compound  space group  case  theory  remark  specific surface energy [J/m^2]  measured
β-NaFeO2-type MgSiN2  -  (010)-oriented surface, 13.0 Å slab  LDA  doubtful: it includes the strain energy of another functional's geometry  2.34  -
Ga2NAs  R3m  (11-20)-oriented surface, 7.3 Å slab  PET-MAD-S 1.6 (machine-learned potential)  -  0.26  -
Pd6GeSi2  P-62m  (10-10) surface, 5.7 Å film  optB88-vdW  doubtful: it includes the strain energy of another functional's geometry  1.64  -
TaW2Mo  C2/c  (001) surface, 6.8 Å film  WC  doubtful: it includes the strain energy of another functional's geometry  3.48  -
TiSiO4  Cmmm  (100)-oriented surface, 12.6 Å slab  PET-OMat-S (machine-learned potential)  -  0.61  -
Rh2NdSi2  I4/mmm  (100)-oriented surface, 8.0 Å slab  PBEsol  -  2.01  -
Ag3Au  P6_3/mmc  (0001)-oriented surface, 4.8 Å slab  PET-OMAD-S (machine-learned potential)  -  0.95  -
ordered In0.4Ga0.4Al0.2Sb  R3m  (11-20)-oriented surface, 6.8 Å slab  PBEsol  doubtful: it includes the strain energy of another functional's geometry  0.51  -
OsLiO3  R-3c  (11-20)-oriented surface, 10.2 Å slab  MACE-MPA-0 (machine-learned potential)  -  1.26  -
Ga2SiTe  P3m1  (11-20)-oriented surface, 4.1 Å slab  PET-MAD-S 1.6 (machine-learned potential)  -  0.53  -
In  R-3m  (10-11)-oriented surface, 11.5 Å slab  r²SCAN+D3(BJ)  doubtful: it includes the strain energy of another functional's geometry  0.49  In (I4/mmm): mean surface energy 0.6 J/m²
Sc2BC2  I4/mmm  (110)-oriented surface, 4.7 Å slab  PET-OMat-S (machine-learned potential)  -  1.16  -
ordered PtGe0.5Si0.5  P4mm  (110)-oriented surface, 9.8 Å slab  MACE-MPA-0 (machine-learned potential)  -  0.70  -
cubic SrF2  Fm-3m  (111)-oriented surface, 10.1 Å slab  rSCAN  doubtful: it includes the strain energy of another functional's geometry  0.45  surface energy 0.356 J/m² (single crystal, (111) face, cleavage)
TiO2 (anatase)  -  (100)-oriented surface, 3.8 Å slab  PBEsol  doubtful: it includes the strain energy of another functional's geometry  0.56  TiO2 (anatase, I41/amd): mean surface energy 0.7 J/m²
SnHfO4  Pnc2  (010)-oriented surface, 7.3 Å slab  SevenNet-l3i5 (machine-learned potential)  -  1.69  -